Y<sub>2</sub>TaReN<sub>6</sub> [No. 7] was studied in r²SCAN, where its magnetic moment equals 0.00 μB/atom. KTlTe<sub>2</sub> [No. 82] was studied in r2SCAN+rVV10, where its density equals 6.05 g/cm³, its energy above competing phases equals 22 meV/atom and its cohesive energy equals 2.71 eV/atom. NaSrAlH6 [F-43m] was studied in r2SCANh, where its volume equals 11.2 Å³/atom. Within G0W0 with spin-orbit coupling, P<sub>2</sub>TeO<sub>7</sub> [No. 1] is found to have a calculated band gap of 6.18 eV. Cs<sub>12</sub>Ag<sub>2</sub>S<sub>5</sub> [No. 12] was studied in GGA-PBE, where its magnetic moment equals 0.00 μB/atom. Within r2SCAN+rVV10, CrTiO<sub>3</sub> [No. 161] is found to have a magnetic moment of 0.80 μB/atom. Within r²SCAN, CsSrCl<sub>3</sub> [No. 74] is found to have a calculated least direct gap of 5.96 eV. AgCuMnTe<sub>2</sub> [No. 9] was studied in r2SCANh, where its largest atomic moment equals 4.36 μB, its magnetisation equals 0.00 T and its lead of parallel spins over the best other order equals -79 meV per magnetic atom. ZrCoSi [No. 62] was studied in r²SCAN, where its shear modulus equals 96 GPa and its Young's modulus equals 241 GPa. Within G₀W₀@r2SCAN, before the exciton, RbScO<sub>2</sub> [No. 166] is found to have a calculated band gap by G0W0, before the exciton of 5.77 eV. FeTa2S6 [Cm] was studied in r2SCAN+rVV10, where its volume equals 18.4 Å³/atom. Sr<sub>7</sub>V<sub>2</sub>O<sub>10</sub> [No. 139] was studied in r2SCAN+U, where its largest atomic moment equals 1.40 μB, its magnetisation equals 0.00 T, its size of the spin polarisation at Fermi level equals 0.0 % and its lead of parallel spins over the best other order equals -7.1 meV per magnetic atom.